Calculated properties

We ran r2SCAN+rVV10 on HI₂O₅F [P1] and found that its energy of formation is -0.59 eV per atom.

We ran DFT-r2SCAN on Y3B2 [Immm] and found that its energy of formation is -0.22 eV per atom.

When Sc₂IrO₅ [Cc] is calculated with DFT-r2SCAN, the energy of formation is -2.68 eV per atom.

When ZnBe₂Se₃ [C2] is calculated with r2SCAN+rVV10, the energy of formation is -0.89 eV per atom.

When Ge₃S₅ [P2₁] is calculated with r2SCAN+rVV10, the energy of formation is -0.30 eV per atom.

We ran DFT-r2SCAN on Ca₂Sn [Pnma] and found that its energy of formation is -0.77 eV per atom.

We ran r2SCAN+U on NiPdF₄ [P4̄2₁m] and found that its energy of formation is -1.85 eV per atom.

When ScIn₅O₄ [P3̄] is calculated with DFT-r2SCAN, the energy of formation is -1.67 eV per atom.

We ran DFT-r2SCAN on SrPrMn₂As₂N [I4mm] and found that its energy of formation is -1.05 eV per atom.

When K₃DyF₆ [P3̄m1] is calculated with DFT-r2SCAN, the energy of formation is -3.58 eV per atom.

When Co2RhSi [F-43m] is calculated with DFT-r2SCAN, the energy of formation is -0.32 eV per atom.

We ran r2SCAN+rVV10 on Cr₂IrSe₅ [Pnma] and found that its energy of formation is -0.62 eV per atom.

When ZnIn₂SnSb₄ [P4̄2₁m] is calculated with r2SCAN+rVV10, the energy of formation is -0.14 eV per atom.

We ran DFT-r2SCAN on TaV2Be16C10 [P4/mmm] and found that its energy of formation is -0.25 eV per atom.

When Ba₃ZrO₅ [P6₃/mmc] is calculated with DFT-r2SCAN, the energy of formation is -2.94 eV per atom.

When ThTi₂Fe₉ [R3̄m] is calculated with DFT-r2SCAN, the energy of formation is -0.10 eV per atom.